{"formula": "cesium silver bismuth bromide double perovskite", "case": "+1.2% isotropic strain within the (001) plane", "xc": "GGA-PBEsol", "density [g cm⁻³]": 4.962, "average nearest-neighbor distance ⟨d_NN⟩ [Å]": 3.010, "minimum first-shell coordination distance d_min of Ag [Å]": 2.707, "longest Ag–neighbour distance in the first coordination sphere [Å]": 2.804, "out-of-plane strain normal to (001) [%]": -0.873}
{"formula": "Sr4Ca4Mg3Ag", "sg": "P1", "case": "at 4 GPa", "xc": "r²SCAN", "computed E_gap [eV]": 0.00}
{"formula": "ordered Mg0.2Cd0.4Zn0.4O", "sg": "#9", "xc": "HSE", "cell volume per atom [Å3/atom]": 13.6}
{"formula": "ordered CsLaS0.5Se1.5", "sg": "#156", "xc": "HSE", "computed minimum vertical band gap [eV]": 3.365, "direction-averaged hole mass m_h (harmonic mean) [m_e]": 0.820}